r2SCAN on HSE06 geometries run on bixbyite In2O3 (Ia-3), Cd on In's site, charge +1, spin 1, on the In site with 6 O at a mean 2.19 Å, about C2 symmetry, nucleus: In with 6 O at 2.13 to 2.19 Å, 2.19 Å from the atom with the most spin, mean of 2 alike (remark: a lower, rearranged state exists; the isotropic part lacks core polarization) finished: isotropic ¹¹⁵In hyperfine coupling a = -68.7 MHz, axial ¹¹⁵In hyperfine coupling b (A∥ = a + 2b) = -1.14 MHz
DFT-HSE06 run on zinc blende indium phosphide (F-43m), substitutional Ga impurity at the P site, charge -1, spin 1/2, about C1 symmetry, nucleus: In with 1 Ga at 2.53 Å and 3 P at 2.57 to 2.61 Å, 2.53 Å from the atom with the most spin (remark: the isotropic part lacks core polarization) finished: isotropic ¹¹⁵In hyperfine coupling a = 58.6 MHz, axial ¹¹⁵In hyperfine coupling b (A∥ = a + 2b) = 13.6 MHz